Computed values

Formula; Symmetry; Method; Result
ScTiCu4ZnGa; P4/mmm; r²SCAN; "ε_2 at 3 eV excluding the intraband (Drude) term 12; ε_2 at 5 eV excluding the intraband (Drude) term 14"
intermetallic Y4Ru3Pt; Pmmm; r²SCAN; "ε_2 at 0.5 eV excluding the intraband (Drude) term 39; ε_2 at 0.75 eV excluding the intraband (Drude) term 27; ε_2 at 1 eV excluding the intraband (Drude) term 25; ε_2 at 1.25 eV excluding the intraband (Drude) term 21; ε_2 at 1.5 eV excluding the intraband (Drude) term 17; ε_2 at 2 eV excluding the intraband (Drude) term 12"
LaYAu2Bi4; P4mm; r2SCAN+rVV10; "ε_2 at 0.5 eV excluding the intraband (Drude) term 80; ε_2 at 0.75 eV excluding the intraband (Drude) term 39; ε_2 at 1 eV excluding the intraband (Drude) term 24; ε_2 at 1.25 eV excluding the intraband (Drude) term 26; ε_2 at 1.5 eV excluding the intraband (Drude) term 32; ε_2 at 2 eV excluding the intraband (Drude) term 25"
Sc6AuP2Se3; C2/m; r²SCAN; "ε_2 at 3 eV excluding the intraband (Drude) term 7.0; ε_2 at 5 eV excluding the intraband (Drude) term 8.8"
hafnium tantalum boride (HfTaB4); Immm; r²SCAN; "ε_2 at 0.5 eV excluding the intraband (Drude) term 49; ε_2 at 0.75 eV excluding the intraband (Drude) term 38; ε_2 at 1 eV excluding the intraband (Drude) term 29; ε_2 at 1.25 eV excluding the intraband (Drude) term 22; ε_2 at 1.5 eV excluding the intraband (Drude) term 18; ε_2 at 2 eV excluding the intraband (Drude) term 14"
intermetallic Hf3Pt5; P4/mmm; r²SCAN; "ε_2 at 3 eV excluding the intraband (Drude) term 13; ε_2 at 5 eV excluding the intraband (Drude) term 16"
intermetallic Sc2Zr3Ni2; C2/m; r²SCAN; "ε_2 at 0.5 eV excluding the intraband (Drude) term 65; ε_2 at 0.75 eV excluding the intraband (Drude) term 51; ε_2 at 1 eV excluding the intraband (Drude) term 39; ε_2 at 1.25 eV excluding the intraband (Drude) term 32; ε_2 at 1.5 eV excluding the intraband (Drude) term 30; ε_2 at 2 eV excluding the intraband (Drude) term 23"
intermetallic SrNi2Sn2; Fddd; r²SCAN; "ε_2 at 0.5 eV excluding the intraband (Drude) term 73; ε_2 at 0.75 eV excluding the intraband (Drude) term 38; ε_2 at 1 eV excluding the intraband (Drude) term 31; ε_2 at 1.25 eV excluding the intraband (Drude) term 23; ε_2 at 1.5 eV excluding the intraband (Drude) term 17; ε_2 at 2 eV excluding the intraband (Drude) term 9.4"
intermetallic Pt2TiGa; Pmmn; r²SCAN; "ε_2 at 3 eV excluding the intraband (Drude) term 20; ε_2 at 5 eV excluding the intraband (Drude) term 10"
intermetallic CaCu2; P6/mmm; r²SCAN; "ε_2 at 0.5 eV excluding the intraband (Drude) term 34; ε_2 at 0.75 eV excluding the intraband (Drude) term 7.6; ε_2 at 1 eV excluding the intraband (Drude) term 4.6; ε_2 at 1.25 eV excluding the intraband (Drude) term 21; ε_2 at 1.5 eV excluding the intraband (Drude) term 14; ε_2 at 2 eV excluding the intraband (Drude) term 8.5"
Sc3Ru3Ge2B; P-62m; r²SCAN; "ε_2 at 0.5 eV excluding the intraband (Drude) term 6.1; ε_2 at 0.75 eV excluding the intraband (Drude) term 5.8; ε_2 at 1 eV excluding the intraband (Drude) term 9.2; ε_2 at 1.25 eV excluding the intraband (Drude) term 29; ε_2 at 1.5 eV excluding the intraband (Drude) term 34; ε_2 at 2 eV excluding the intraband (Drude) term 22"
BaCu9Si4; I4/mcm; r²SCAN; "ε_2 at 3 eV excluding the intraband (Drude) term 14; ε_2 at 5 eV excluding the intraband (Drude) term 6.6"